{"compound": "bare (111)-oriented rhodium surface", "system": "surface Rh atom (bonded to 2 H and 9 Rh; level with the adsorbate-free surface's top heavy atom) beside reacted H2 (split into 2 × H (on Rh)), θ = 1.01 nm⁻²", "method": "RPBE ΔSCF on r2SCAN+rVV10 geometries", "remark": "other products may be lower", "Rh 3d5/2 BE (vs. EF, one-point calibration to experiment) [eV]": 306.83, "Rh 3d5/2 BE shift from the substrate signal [eV]": -0.39}